DFT results

Crystal  Space group  Theory  Distance between the nearest platinum and gallium atoms [Å]  Distance between the nearest gallium and germanium atoms [Å]  Distance between the nearest calcium and gallium atoms [Å]
tetragonal Ca₂Pt₃Ga₄Ge  P-4m2  r²SCAN  2.46  2.58  3.21